Calculated properties

compound, theory, bulk-to-site segregation energy [eV]
"In-doped a-Ti₀.₅₀(Si,Ge)0.50/Si₀.₅Ge₀.₅ interface (sample 5, dopant on Si site 1 of the film, next to 1 Ti, 2 Ge and 2 Si)", "PET-MAD (a learned potential, unrelaxed)", -0.461